First-principles data

With HSE06 hybrid DFT, we obtain for Lu4S4TeSe (space group C2/m) (remark: doubtful: it includes the strain energy of another functional's geometry) an energy of mixing from Lu2S2Se and Lu2S2Te in the Immm structure of 12.29 meV/atom.